cubic AlNb₆Sn (Pm3̄) by WC (remark: doubtful: it includes the strain energy of another functional's geometry) → formation energy referenced to the Pm3̄n phases of Nb₃Al and Nb₃Sn 1.863 meV/atom